Formula	Case	Method	Remark	Enthalpy of mixing from the two-dimensional end members Na2ReI6 and Na2ReBr6 of the same structure type [meV per atom]
Na2ReIBr5	atomically thin sheet	PBEsol	doubtful: the cell and its end members may not have kept one structure	1.674